Computed values

Q: What does ωB97M-V//r2SCAN+rVV10 give for the SiCl2/Si(100) adsorption system, bare p(2×2) substrate with buckled dimers (molecularly adsorbed at 0.85 per nm²) (remark: the same calculation in r2SCAN+rVV10 missed its lab check; at best metastable, as a reacted form is lower in r2SCAN+rVV10)?
A: The adsorption energy (negative if bound) is -2.34 eV.

Task: estimate the HSE06-D3//r2SCAN+rVV10 result for CO2/AlN(10-10), clean surface (molecularly adsorbed at 1.08 per nm²) (remark: not checked against measurements).
Answer: adsorption energy (negative if bound) -2.78 eV

Task: estimate the r2SCAN+rVV10 result for AlMe3 adsorbed on TiN(111), with a full layer of NH in the places of the next N (coverage 1.08 per nm², intact) (remark: not checked against measurements; an idealized termination; counts from the monomer, though the vapour can be largely dimers).
Answer: adsorption energy (negative if bound) -1.00 eV

Task: estimate the HSE06-D3//r2SCAN+rVV10 result for Ti(NMe2)4 adsorbed on bare bixbyite Y2O3(111) (coverage 0.52 per nm², intact) (remark: not checked against measurements).
Answer: adsorption energy (negative if bound) -2.99 eV

Q: What does rev-vdW-DF2//r2SCAN+rVV10 give for NO on a-Al2O3 with 7.2 F per nm² (molecularly adsorbed at 0.90 per nm²) (remark: not checked against measurements; one small patch, and a learned potential made the glass; the surface is metastable, as it has a lower form)?
A: The adsorption energy (negative if bound) is -0.48 eV.

Task: estimate the RPBE-D3//r2SCAN+rVV10 result for atomic O adsorbed on β-Si3N4(0001) with 6.0 Cl and 6.0 NH per nm² (at an adsorbate coverage of 0.67 per square nanometre) (remark: not checked against measurements; at best metastable, as a reacted form is lower in r2SCAN+rVV10; a bond of the surface opens).
Answer: adsorption energy (negative if bound) -2.12 eV and adsorption energy (against half a free O2 molecule) 0.78 eV

Task: estimate the RPA+rSE@PBEsol//r2SCAN+rVV10 result for HF adsorbed on bare monoclinic ZrO2(-111) (coverage 0.75 per nm², intact) (remark: not checked against measurements; probably bound too strongly, as single excitations are large; at best metastable, as a reacted form is lower in r2SCAN+rVV10).
Answer: adsorption energy (negative if bound) -0.36 eV

Task: estimate the ωB97M-V//r2SCAN+rVV10 result for HCOOH adsorbed on bare monoclinic WO3(001) (coverage 0.92 per nm², intact).
Answer: adsorption energy (negative if bound) -1.19 eV